Calculated properties

crystal, space group, case, method, workfunction [eV]
ScTaGe (101̄2) surface, P6̄2m, -, r2SCAN, 3.53
Ti₉Be₄C₉ (101̄4) surface, R3̄m, -, r2SCAN, 3.23
ZrNi4Ge2, P42/mnm, "(301) surface, no spin", LDA, 4.68
Ta4Al2C3, P-3m1, (0001) surface, r2SCAN, 4.38
Pd₅Sb₃ (313̄) surface, C2/c, -, r2SCAN, 4.64
SnGe₈ (0001) surface, P3̄, -, r²SCAN+rVV10, 4.56
Er₂RhSi₃ (111) surface, Fmmm, -, r²SCAN+rVV10, 3.81
Sr₂N (0001) surface, R3̄m, -, r²SCAN+rVV10, 3.39
Ag₃Zn (101̄0) surface, P6₃/mmc, -, r2SCAN, 4.43
Ru₂ZrAl (112) surface, P4/mmm, -, r2SCAN, 3.86
WPt₃ (001) surface, C2/m, -, r2SCAN, 5.08
ScNi₄Ge₂ (310) surface, P4₂/mnm, spin-paired calculation, r2SCAN, 4.26